First-principles data

nickel monoaluminide (NiAl) (Pm-3m), [011]-oriented step edge on the aluminum-terminated (100) face, unreconstructed, one layer high, from the vicinal (5 -1 1) surface with terraces 10.1 Å wide, third lowest-energy edge termination in PBEsol at midway chemical potentials, whose least coordinated atom is Al with 4 neighbours, with 1 more Al atom per period than the crystal and its terraces would have; r2SCAN+rVV10 on rescaled PBEsol geometries (remark: this method missed its lab check; run without spin, though a magnetic state lies lower); step energy per repeat unit at the midpoint of the pure-element chemical potential limits 1350 meV; E_step per unit length (μ midway between the pure-element limits) 334.2 meV/Å; E_step per period (Ni-rich, μ_Ni = μ of pure Ni) 2039 meV; E_step per period (Al-rich, μ_Al = μ of pure Al) 662 meV
titanium (Ti) (P63/mmc), close-packed step edges (alternating A/B) on the (0001) face, stepped (01-16) face without reconstruction, monolayer steps, 7.5 Å terrace width, two alternating step edges averaged; DFT (PBEsol) (remark: the same calculation in r2SCAN+rVV10 missed its lab check); step formation energy E_step per unit cell along the step 252 meV; E_step per unit length 86.9 meV/Å
molybdenum (Mo) (Im-3m), step edge parallel to [01-1] (vicinal tilt toward (111)) between (211) terraces, unreconstructed, monatomic step, from vicinal (433), terrace width 6.3 Å; DFT (PBEsol) (remark: the same calculation in r2SCAN+rVV10 missed its lab check; depends on the convention for the terraces' area, here their perpendicular projection); step formation energy E_step per unit cell along the step 307 meV; E_step per unit length 69.5 meV/Å
iridium (Ir) (Fm-3m), [011]-oriented step edge on the (100) face, unreconstructed, monatomic step, from vicinal (3 -1 1), terrace width 4.1 Å; RPBE on rescaled PBEsol geometries (remark: the same calculation in r2SCAN+rVV10 missed its lab check); step formation energy E_step per unit cell along the step 180 meV; E_step per unit length 65.6 meV/Å
Al (Fm-3m), step along [010] on the (100) surface, unreconstructed, one layer high, from the vicinal (401) surface with terraces 8.0 Å wide; DFT (PBEsol) (remark: the same calculation in r2SCAN+rVV10 missed its lab check; not converged with the slab's thickness or the k-mesh); step formation energy E_step per unit cell along the step 236 meV; E_step per unit length 58.7 meV/Å
titanium nitride (TiN) (Fm-3m), close-packed B-type step (triangular microfacet) on the N-terminated (111) surface, stepped (553) surface, 11.2 Å terraces separated by unreconstructed monolayer-high steps, edge termination favored by PBEsol at the middle of the chemical potential range, least coordinated site N with 3 neighbors, 0.67 N atoms per period short of the bulk-plus-terrace count; DFT (PBEsol) (remark: the same calculation in r2SCAN+rVV10 missed its lab check; the unreconstructed terrace may be unstable against steps); step energy per repeat unit at the midpoint of the pure-element chemical potential limits -677 meV; E_step per unit length (μ midway between the pure-element limits) -227.3 meV/Å; E_step per period (Ti-rich, μ_Ti = μ of pure Ti) -1972 meV; E_step per period (N-rich, μ_N = μ of pure N) 619 meV
cobalt disilicide (CoSi2), {100}-microfaceted close-packed step (A step) on the (111) surface, unreconstructed fluorite lattice, single-height step modelled by a stepped (112) surface, terraces 8.7 Å across capped by a whole Si-Co-Si triple layer, third most favourable edge in PBEsol with chemical potentials halfway between their limits, 4-coordinate Co as the most undercoordinated atom, 1 Si atom missing per repeat compared with the bulk and terraces; LDA on rescaled PBEsol geometries (remark: the same calculation in r2SCAN+rVV10 missed its lab check); step energy per repeat unit at the midpoint of the pure-element chemical potential limits 1637 meV; E_step per unit length (μ midway between the pure-element limits) 437.8 meV/Å; E_step per period (Co-rich, μ_Co = μ of pure Co) 1175 meV; E_step per period (Si-rich, μ_Si = μ of pure Si) 2098 meV
rhodium (Rh) (Fm-3m), B-steps, running along a close-packed direction with triangular microfacets, on the (111) surface, unreconstructed, monatomic step, from vicinal (553), terrace width 10.0 Å; DFT (PBEsol) (remark: the same calculation in r2SCAN+rVV10 missed its lab check); step formation energy E_step per unit cell along the step 523 meV; E_step per unit length 196.0 meV/Å